Formula  Symmetry  Method  Crystal elongation from the Wulff construction  Particle flatness (Wulff model)  Wulff area fraction of the main facet family [%]  Mean surface energy of the equilibrium morphology [J m-2]  Energy of formation for a particle 5 nanometres in size [eV per atom]
monoclinic BaN2  #15  r2SCAN+rVV10  1  1.13  63  0.56  -0.665